Simulation summary

rev-vdW-DF2 run on reaction CHCHCHC* + O* → CCHCHC* + OH* on the Mo(110) surface (remark: this method missed its lab check) finished: activation barrier from the separately adsorbed reactants = 1.34 eV
r2SCAN+rVV10//rev-vdW-DF2 run on the reaction Ru(C2H5)* + H* → Ru* + C2H6* on Ru(0001) (remark: the same calculation in rev-vdW-DF2 missed its lab check; only an estimate, as no saddle converged) finished: activation barrier from the separately adsorbed reactants = 0.89 eV
r2SCAN+rVV10//rev-vdW-DF2 run on the reaction Rh(Cp)* + O* → Rh(cyclo[CCHCHCHCH])* + OH* on Rh(111) (remark: the same calculation in rev-vdW-DF2 missed its lab check; the slab's lower magnetic state isn't used) finished: activation barrier from the separately adsorbed reactants = 1.63 eV
optB88-vdW//rev-vdW-DF2 run on the reaction CH3CHC(O)CHCHCHCH* + O* → CH3CHC(O)CHCHCHC* + OH* on Ir(111) (remark: the same calculation in rev-vdW-DF2 missed its lab check) finished: activation barrier from the separately adsorbed reactants = 1.48 eV